Computed values

We ran PBEsol ΔSCF on r2SCAN+rVV10 geometries on a surface Ru atom (bonded to 3 H and 9 Ru, and to Si of the adsorbate; 0.1 Å above the adsorbate-free surface's top heavy atom) beside intact adsorbed SiH2(NEt2)2 on Ru(0001), with a full layer of H in fcc hollows (coverage 0.63 per nm²) (remark: its lab check passed, but had no case like this; at best metastable, as a reacted form is lower) and found that its core-level Ru 3d5/2 binding energy (from the Fermi level, calibrated to one measured line) is 279.78 eV and its core-level Ru 3d5/2 binding-energy shift (relative to the substrate's own line) is -0.22 eV. When a Ru atom (bonded to 8 C, and to 3 Co of the surface) of intact adsorbed (benzene)(1,3-cyclohexadiene)ruthenium on clean Co(0001) (surface concentration Γ = 1.19 nm⁻²) is calculated with r2SCAN ΔSCF on r2SCAN+rVV10 geometries (remark: its lab check passed, but had no case like this; partly dissociated, with a bond stretched by over 18%; its calibration, in a metal, may not carry over; less sure for a transition metal in a compound), the core-level Ru 3d5/2 binding energy (from the Fermi level, calibrated to one measured line) is 279.84 eV.